r2SCAN ΔSCF on HSE06 geometries predicts that a Ga atom (bonded to 4 O at 1.82 to 1.87 Å; 1.8 Å from the defect's centre; 2.5 Å into the amorphous InGaZnO4 from the interface) at an O vacancy (charge +2; 3.9 Å into the amorphous InGaZnO4 from the interface) in a stack of a-Al2O3 on a-InGaZnO4 (remark: atoms' shifts narrowly missed their lab check; one small model of the interface; includes a wider rearrangement of the stack; an unsure alignment) has an EB − ⟨EB⟩ for Ga 2p (average taken inside the amorphous InGaZnO4 without the defect) of -0.08 eV. HSE06 ΔSCF on r2SCAN geometries gives a Ga atom (neighbours O at 1.80, 1.86, 1.86 and 1.98 Å; nearest metal Ga at 2.99 Å; 2.76 Å from the defect) at an O vacancy (charge +2; the missing O was bonded to 2 Ga and 1 Zn; nearest metals Zn at 1.9 Å, Ga at 2.5 Å, Ga at 2.8 Å, Ga at 2.8 Å and Ga at 3.2 Å) in amorphous oxide of Ga and Zn in the atomic ratio 2:1 (remark: not checked against measurements; a learned potential made the glass; without the cell's charged background, about 0.2 eV higher per unit of positive charge) a core-electron binding energy shift ΔCEBE of Ga 2p from the Ga mean in the defect-free film of 0.39 eV. LAK ΔSCF on r2SCAN geometries gives a Ga atom (neighbours O at 1.85, 1.86 and 1.97 Å; H at 1.52 Å; nearest metal Ga at 2.99 Å; 1.52 Å from the defect) at interstitial H (charge -1; as H on metal; nearest metals Ga at 1.5 Å, Ga at 2.6 Å, Ga at 2.7 Å, In at 2.8 Å and Ga at 3.1 Å) in amorphous oxide of In and Ga in the atomic ratio 1:5 (remark: not checked against measurements; a learned potential made the glass; usually not the lowest form at this charge; includes a lasting rearrangement of the glass; without the cell's charged background, about 0.2 eV higher per unit of positive charge) a core-electron binding energy shift ΔCEBE of Ga 2p from the Ga mean in the defect-free film of -0.35 eV. HSE06 ΔSCF on r2SCAN geometries gives a Ga atom (neighbours O at 1.81, 1.89 and 1.90 Å; H at 1.62 Å; nearest metal Ga at 2.98 Å; 1.62 Å from the defect) at an O vacancy holding one H (charge +1; as H on metal; the missing O was bonded to 1 Ga and 3 Zn; nearest metals Ga at 1.8 Å, Zn at 2.3 Å, Zn at 2.4 Å, Zn at 2.5 Å and Zn at 3.6 Å) in amorphous oxide of Ga and Zn in the atomic ratio 1:2 (remark: not checked against measurements; a learned potential made the glass; without the cell's charged background, about 0.2 eV higher per unit of positive charge) a core-electron binding energy shift ΔCEBE of Ga 2p from the Ga mean in the defect-free film of 0.38 eV. LAK ΔSCF on r2SCAN geometries predicts that the nearest metal to an H on metal at an O vacancy holding one H (charge -1; with two electrons trapped on metals) in amorphous oxide of Ga and Zn in the atomic ratio 1:5 (remark: not checked against measurements; a learned potential made the glass; without the cell's charged background, about 0.2 eV higher per unit of positive charge; some sites may ionize in a larger cell; most sites are probably less stable than at charge +1) has a Ga 2p core-level shift (CLS) averaged over 4 Ga sites and referenced to the mean Ga binding energy in the defect-free film of -0.06 eV, a lowest shift in Ga 2p core-electron binding energy (ΔCEBE) among 4 gallium sites, measured from the gallium mean in the defect-free film of -0.37 eV and a Ga 2p core-level shift (CLS) from the mean Ga 2p BE of the defect-free film, maximum across the 4 sites that are Ga of 0.47 eV. r2SCAN ΔSCF gives a complex of a Ga vacancy and a Sb vacancy in zinc-blende gallium(III) antimonide (space group F-43m) (charge -2, atom: Ga with 3 Sb at 2.61 to 2.62 Å, 3.2 Å from the defect) (remark: such values missed their lab check, which had only other elements; one k-point can split like atoms by about 0.3 eV; less sure, as charge may have moved towards the hole) a binding-energy shift of the Ga 2p photoemission peak from its position in the defect-free material of 0.15 eV and a final-state relaxation contribution to the Ga 2p BE shift from the perfect-lattice value of -0.10 eV. LAK ΔSCF on r2SCAN geometries gives a Ga atom (neighbours O at 1.82, 1.82, 1.82 and 1.95 Å; nearest metal Ga at 3.00 Å; 2.41 Å from the defect) at interstitial H (charge +1; as a hydroxyl; nearest metals Ga at 2.4 Å, Ga at 2.4 Å, Ga at 2.4 Å, Ga at 2.5 Å and Ga at 2.9 Å) in amorphous oxide of Ga and Zn in the atomic ratio 5:1 (remark: not checked against measurements; a learned potential made the glass; without the cell's charged background, about 0.2 eV higher per unit of positive charge) a core-electron binding energy shift ΔCEBE of Ga 2p from the Ga mean in the defect-free film of 0.47 eV. PBEsol ΔSCF on HSE06 geometries gives a Ga atom (bonded to 2 O at 1.85 to 1.88 Å and 2 As at 2.43 to 2.44 Å; 1.9 Å from the defect's centre; 1.0 Å into the In0.5Ga0.5As from the interface) at an O vacancy (charge 0; at the interface) in a stack of Al2O3 on cation-terminated In0.5Ga0.5As(001) (remark: atoms' shifts narrowly missed their lab check; one small model of the interface; the alloy is an ordered stand-in; includes a wider rearrangement of the stack; its carriers may lie in a trap of the stack's own; atoms move off their sites) a Ga 2p chemical shift relative to the same atom in the absence of the defect of -0.14 eV, a Ga 2p initial-state shift referenced to the same atom without the defect of -0.11 eV and a ΔEB^final(Ga 2p), screening term only, vs. the same atom without the defect of -0.03 eV. HSE06 ΔSCF on r2SCAN geometries predicts that Zr on Ga's site next to interstitial O in beta-Ga2O3 (space group C2/m) (charge +1, on the Ga site with 6 O at 1.94 to 2.07 Å and the O site with 3 Ga at 1.84 to 1.94 Å, atom: Ga with 5 O at 1.82 to 2.05 Å, 2.1 Å from the defect) (remark: such values missed their lab check, which had only other elements) has a Ga 2p core-level shift relative to the same site in the perfect crystal of 0.82 eV and a Ga 2p BE shift referenced to the mean over Ga sites in the pristine host of 0.86 eV. r2SCAN ΔSCF predicts that a Ga atom (neighbours O at 1.81, 1.95 and 1.96 Å; H at 1.54 Å; nearest metal Ga at 3.11 Å; 1.54 Å from the defect) at an O vacancy holding one H (charge -1; as H on metal; the missing O was bonded to 3 Ga; nearest metals Ga at 1.9 Å, Ga at 2.2 Å, Ga at 2.5 Å, Ga at 2.5 Å and Ga at 2.9 Å) in amorphous oxide of In and Ga in the atomic ratio 1:2 (remark: not checked against measurements; a learned potential made the glass; metals trap two of the electrons, and in HSE06 such forms are almost never as stable as charge +1; includes a lasting rearrangement of the glass; without the cell's charged background, about 0.2 eV higher per unit of positive charge) has a core-electron binding energy shift ΔCEBE of Ga 2p from the Ga mean in the defect-free film of -0.21 eV. LAK ΔSCF on r2SCAN geometries gives a Ga atom (neighbours O at 1.91, 1.92 and 2.04 Å; H at 1.53 Å; nearest metal Ga at 3.15 Å; 1.53 Å from the defect) at an O vacancy with one H 2.5 Å away (charge -1; as H on metal; the missing O was bonded to 2 Ga and 1 Zn; the metals nearest to the vacant site are Ga at 1.4 Å, Zn at 1.6 Å, Ga at 2.9 Å, Ga at 3.4 Å and Zn at 3.4 Å) in In-Ga-Zn oxide (amorphous, 2:3:1 metal atomic ratio) (remark: not checked against measurements; a learned potential made the glass; metals trap two of the electrons, and in HSE06 such forms are almost never as stable as charge +1; without the cell's charged background, about 0.2 eV higher per unit of positive charge) a core-electron binding energy shift ΔCEBE of Ga 2p from the Ga mean in the defect-free film of 0.26 eV. r2SCAN ΔSCF gives a Ga atom (neighbours O at 1.85, 1.87 and 1.87 Å; H at 1.61 Å; nearest metal Zn at 2.87 Å; 1.61 Å from the defect) at an O vacancy holding one H (charge +1; as H on metal; the missing O was bonded to 2 Ga and 2 Zn; nearest metals Zn at 1.7 Å, Ga at 1.9 Å, Ga at 2.3 Å, Zn at 2.4 Å and Ga at 3.4 Å) in In-Ga-Zn oxide (amorphous, 1:3:2 metal atomic ratio) (remark: not checked against measurements; a learned potential made the glass; without the cell's charged background, about 0.2 eV higher per unit of positive charge) a core-electron binding energy shift ΔCEBE of Ga 2p from the Ga mean in the defect-free film of 0.20 eV. r2SCAN ΔSCF predicts that the metal atom (of those within 4 Å) whose 1s level changes most at an O vacancy (charge +2) in amorphous In-Ga-Zn oxide (In:Ga:Zn = 2:1:2) (remark: not checked against measurements; a learned potential made the glass; without the cell's charged background, about 0.2 eV higher per unit of positive charge; some sites include a lasting rearrangement of the glass) has a Ga 2p core-level shift (CLS) averaged over 4 Ga sites and referenced to the mean Ga binding energy in the defect-free film of 0.46 eV, a lowest shift in Ga 2p core-electron binding energy (ΔCEBE) among 4 gallium sites, measured from the gallium mean in the defect-free film of 0.27 eV, a Ga 2p core-level shift (CLS) from the mean Ga 2p BE of the defect-free film, maximum across the 4 sites that are Ga of 0.68 eV, an In 3d core-level shift (CLS) averaged over 15 In sites and referenced to the mean In binding energy in the defect-free film of 0.55 eV, a lowest shift in In 3d core-electron binding energy (ΔCEBE) among 15 indium sites, measured from the indium mean in the defect-free film of 0.14 eV and an In 3d core-level shift (CLS) from the mean In 3d BE of the defect-free film, maximum across the 15 sites that are In of 1.03 eV. r2SCAN ΔSCF predicts that a Ga atom (neighbours O at 1.90, 1.91, 1.94 and 2.12 Å; H at 1.58 Å; nearest metal Zn at 2.90 Å; 1.58 Å from the defect) at an O vacancy with one H 3.5 Å away (charge -1; as H on metal; the missing O was bonded to 1 In and 2 Ga; the metals nearest to the vacant site are In at 1.5 Å, Ga at 1.7 Å, In at 2.6 Å, Ga at 2.9 Å and Ga at 3.2 Å) in In-Ga-Zn oxide (amorphous, 1:2:1 metal atomic ratio) (remark: not checked against measurements; a learned potential made the glass; metals trap two of the electrons, and in HSE06 such forms are almost never as stable as charge +1; without the cell's charged background, about 0.2 eV higher per unit of positive charge) has a core-electron binding energy shift ΔCEBE of Ga 2p from the Ga mean in the defect-free film of -0.77 eV. LAK ΔSCF on r2SCAN geometries predicts that a Ga atom (neighbours O at 1.81, 1.86, 1.89 and 1.89 Å; nearest metal Zn at 3.06 Å) in In-Ga-Zn oxide (amorphous, 2:1:3 metal atomic ratio) (defect-free, quenched sample 6) (remark: not checked against measurements; a learned potential made the glass) has a core-electron binding energy shift ΔCEBE of Ga 2p from the Ga mean in the defect-free film of 0.34 eV.